Q: What does r2SCAN give for Sc3Mn3Ge2Si (P-62m)?
A: The formation energy is -0.70 eV/atom.

Q: What does r2SCAN give for ordered Hf0.5Zr0.5Nb (Cmm2)?
A: The calculated band gap with spin-orbit coupling is 0.00 eV.

Q: What does r2SCAN give for Zn3 Zr4 (P6/mmm) (remark: metallic, and in good metals electrons carry most of the heat)?
A: The bulk over shear modulus is 1.98, the longitudinal sound speed is 4.94 km/s, the transverse sound speed is 2.72 km/s, the mean sound speed is 3.03 km/s, the Debye temperature is 339 K and the minimum lattice thermal conductivity is 0.82 W/(m K).

Q: What does r2SCAN+rVV10 give for As1 P2 Sb1 (R3m)?
A: The quadrupole coupling size (As) is 89.2 MHz and the highest NQR line (As) is 44.6 MHz.

Q: What does r2SCAN give for Ir1 Mn1 Pt14 (Amm2)?
A: The nearest neighbours (Ir–Pt) is 2.74 Å, the nearest neighbours (Mn–Pt) is 2.74 Å and the nearest neighbours (Pt–Pt) is 2.75 Å.

Q: What does r2SCAN give for Ca1 Pd1 Pt2 (R-3m)?
A: The nearest neighbours (Pt–Pt) is 2.66 Å, the nearest neighbours (Pd–Pt) is 2.67 Å, the nearest neighbours (Ca–Pt) is 3.06 Å and the nearest neighbours (Ca–Pd) is 3.09 Å.

Task: estimate the r2SCAN result for Ag6 La1 Mg6 (Immm).
Answer: reflectance (450 nm) 65 %, reflectance (550 nm) 71 %, reflectance (633 nm) 78 % and reflectance (650 nm) 78 %

Task: estimate the r2SCAN+rVV10 result for C9H11CdClN6O (P-1).
Answer: mean Bader charge (Cd) 1.31 e, mean Bader charge (C) 0.47 e, mean Bader charge (O) -1.25 e, mean Bader charge (N) -0.74 e, mean Bader charge (H) 0.08 e and mean Bader charge (Cl) -0.71 e

Task: estimate the r2SCAN result for NbB2 (I41/amd).
Answer: volume 9.2 Å³/atom

Q: What does r2SCAN give for Ag6 Cl1 F3 Mo2 O7 (P3m1)?
A: The field gradient Vzz (Cl) is 1.54 ×10²¹ V/m², the field gradient's asymmetry (Cl) is 0.00, the quadrupole coupling size (Cl) is 3.04 MHz, the highest NQR line (Cl) is 1.52 MHz, the field gradient Vzz (F) is 6.06 ×10²¹ V/m² and the field gradient's asymmetry (F) is 0.22.

Task: estimate the r2SCAN+rVV10 result for Ba1 S3 Se1 (P2_1/m).
Answer: mean electron effective mass 0.47 m_e

Task: estimate the r2SCAN+rVV10 result for Cs1 Hg1 Te1 (Immm).
Answer: field gradient Vzz (Cs) -3.61 ×10²¹ V/m², field gradient's asymmetry (Cs) 0.55, quadrupole coupling size (Cs) 0.300 MHz, highest NQR line (Cs) 0.062 MHz, field gradient Vzz (Te) 28.4 ×10²¹ V/m² and field gradient's asymmetry (Te) 0.88

Task: estimate the r2SCAN result for Ge4 Mn6 Sc1 Sn2 (P6/mmm).
Answer: largest spin moment within a sphere 2.53 μB and best other order less best altermagnet -169 meV per magnetic atom

Task: estimate the r2SCAN result for C1 Ga1 Mn1 Mo1 (P-6m2).
Answer: colour CIELAB (L*) 74, colour CIELAB (a*) 5, colour CIELAB (b*) 0.00 and colour CIELAB (C*) 5

Task: estimate the r2SCAN result for As1 Hf4 Ir1 (P4/mcc).
Answer: absorption of a small sphere in water (400 to 700 nm) 15 μm²/μm³ and absorption of a small sphere in water (700 to 1350 nm) 5.1 μm²/μm³

Task: estimate the r2SCAN result for CeLu3Ru3 (R3m).
Answer: states at the Fermi level 0.45 per eV per atom